We ran the Wannier-Mott model (on r²SCAN's masses and permittivity) on NaMgSb in P4/nmm and found that its Wannier exciton Bohr radius aX is 22.1 angstrom and its Wannier-Mott exciton binding energy is 0.043 eV.
We ran the Wannier-Mott model (on r²SCAN's masses and permittivity) on defect chalcopyrite Hg2SnSe4 and found that its Wannier exciton Bohr radius aX is 73.7 angstrom and its Wannier-Mott exciton binding energy is 0.011 eV.
When Li5AgAs2 in P-4m2 is calculated with the Wannier-Mott model (on r²SCAN's masses and permittivity), the Wannier exciton Bohr radius aX is 47.3 angstrom and the Wannier-Mott exciton binding energy is 0.015 eV.
We ran the Wannier-Mott model (on r²SCAN's masses and permittivity) on Li2SiS3 in Cmc21 and found that its Wannier exciton Bohr radius aX is 4.5 angstrom and its Wannier-Mott exciton binding energy is 0.391 eV.
When Li3BaCd2P3 in P63/mmc is calculated with the Wannier-Mott model (on r²SCAN's masses and permittivity), the Wannier exciton Bohr radius aX is 61.7 angstrom and the Wannier-Mott exciton binding energy is 0.012 eV.
When LiMgAs in F-43m is calculated with the Wannier-Mott model (on r²SCAN's masses and permittivity), the Wannier exciton Bohr radius aX is 33.0 angstrom and the Wannier-Mott exciton binding energy is 0.032 eV.
When Cu2GaAlTe4 in I-42m is calculated with the Wannier-Mott model (on r²SCAN's masses and permittivity), the Wannier exciton Bohr radius aX is 76.0 angstrom and the Wannier-Mott exciton binding energy is 0.009 eV.
We ran the Wannier-Mott model (on r²SCAN's masses and permittivity) on stannite Cu2CdSiTe4 in I-42m and found that its Wannier exciton Bohr radius aX is 89.7 angstrom and its Wannier-Mott exciton binding energy is 0.007 eV.
We ran the Wannier-Mott model (on r²SCAN's masses and permittivity) on sulvanite Cu3NbSe4 in P-43m and found that its Wannier exciton Bohr radius aX is 4.6 angstrom and its Wannier-Mott exciton binding energy is 0.238 eV.
When LiAsSe2 in Cc is calculated with the Wannier-Mott model (on r²SCAN's masses and permittivity), the Wannier exciton Bohr radius aX is 20.6 angstrom and the Wannier-Mott exciton binding energy is 0.038 eV.
When Li2HgSiTe4 in I-4 is calculated with the Wannier-Mott model (on r²SCAN's masses and permittivity), the Wannier exciton Bohr radius aX is 10.6 angstrom and the Wannier-Mott exciton binding energy is 0.098 eV.
We ran the Wannier-Mott model (on r²SCAN's masses and permittivity) on spinel HgAl2Se4 and found that its Wannier exciton Bohr radius aX is 89.5 angstrom and its Wannier-Mott exciton binding energy is 0.009 eV.
We ran the Wannier-Mott model (on r²SCAN's masses and permittivity) on CuIn5Se8 in P-4 and found that its Wannier exciton Bohr radius aX is 66.1 angstrom and its Wannier-Mott exciton binding energy is 0.012 eV.
We ran the Wannier-Mott model (on r²SCAN's masses and permittivity) on Ca2AsBr in R-3m and found that its Wannier exciton Bohr radius aX is 9.4 angstrom and its Wannier-Mott exciton binding energy is 0.140 eV.
We ran the Wannier-Mott model (on r²SCAN's masses and permittivity) on BiBr3 in C2/m and found that its Wannier exciton Bohr radius aX is 4.7 angstrom and its Wannier-Mott exciton binding energy is 0.329 eV.
When chalcopyrite CuGaSe2 is calculated with the Wannier-Mott model (on r²SCAN's masses and permittivity), the Wannier exciton Bohr radius aX is 85.1 angstrom and the Wannier-Mott exciton binding energy is 0.009 eV.